DFT results

bare amorphous InGaZnO4, surface O atom (bonded to Ga, and to Si of the adsorbate; 0.5 Å above the adsorbate-free surface's top heavy atom) beside reacted SiH2Cl2 (split into ClH2Si (on O and Zn) and Cl (on Ga)), coverage 0.86 per nm² / r2SCAN+rVV10 (remark: one small patch, and a learned potential made the glass; other products may be lower) / O–Ga bond length: 1.81 Å / substrate–adsorbate bond distance d(O–Si): 1.59 Å